Formula & Symmetry & System & Theory & E$_f$ [eV/atom] & experiment \\
\hline
CCa$_2$ & Pnma, #62 & - & r2SCAN & 0.3 & - \\
α-O$_3$U & P$\bar{3}$m1, #164 & - & r2SCAN & -3.2 & O3U (γ): formation enthalpy = -1223.8 kJ/mol (298.15 K) \\
CsMnN2 & Fd-3m & - & r2SCAN & -0.3 & - \\
Co$_4$NaS$_5$ & R$\bar{3}$m, #166 & - & r2SCAN & -0.5 & - \\
BaBe$_3$Te$_4$ & Ama2, #40 & - & r2SCAN+rVV10 & -0.8 & - \\
Tl2BaO4 & Fd-3m & - & r2SCAN & -1.4 & - \\
Hf3BN & R-3m & - & r2SCAN & -1.1 & - \\
N$_6$ReTaTh$_2$ & P2$_1$/c, #14 & - & r2SCAN & -1.4 & - \\
BiGe$_2$La$_2$ & P4/mbm, #127 & - & r2SCAN & -0.9 & - \\
BiPd$_4$Sn$_7$ & P$\bar{4}$3m, #215 & - & r2SCAN & -0.3 & - \\
Mn$_4$N$_4$Th & I4/m, #87 & - & r2SCAN+rVV10 & -0.9 & - \\
LuO$_6$PaSr$_2$ & P2$_1$/c, #14 & - & r2SCAN & -3.6 & - \\
NiP & I4/mmm, #139 & spin-unpolarized & r2SCAN+rVV10 & -0.4 & - \\
B$_3$Be$_4$CoNi$_2$ & Cmc2$_1$, #36 & - & PBE & -0.2 & - \\
Rb3Lu3Te2S4 & R-3m & - & r2SCAN+rVV10 & -1.9 & - \\
YCu2 & Imma & - & r2SCAN & -0.2 & - \\